crystal & case & functional & remark & result \\
\hline
chd ligand loss on Ru(0001) (RuO(chd)* → RuO* + chd*) & chd: 1,3-cyclohexadiene & RPBE//rev-vdW-DF2 & the barrier may be far too high, as the path may not begin at the reactant's lowest pose; only an estimate, as no saddle converged & E$_{TS}$ − E$_{IS}$, with the adsorbed reactant as initial state 1.53 eV \\
SiHCl$_{3}$* → SiHCl$_{2}$* + Cl* on the Si-terminated tetragonal MoSi$_{2}$(112) surface & - & r²SCAN+rVV10//rev-vdW-DF2 & the same calculation in rev-vdW-DF2 missed its lab check & E$_{TS}$ − E$_{IS}$, with the adsorbed reactant as initial state 0.69 eV; transition-state energy referenced to the vapour-phase reactant 0.28 eV \\
Si(CH₃)(OH)(a) → SiCH₃(a) + OH(a) on the molybdenum (110) surface & - & rev-vdW-DF2 & this method missed its lab check & E$_{TS}$ − E$_{IS}$, with the adsorbed reactant as initial state 0.20 eV \\
the reaction SiCl2* → SiCl* + Cl* on Rh(111) & - & rev-vdW-DF2 & this method missed its lab check & E$_{TS}$ − E$_{IS}$, with the adsorbed reactant as initial state 0.11 eV; transition-state energy referenced to the vapour-phase reactant -3.30 eV \\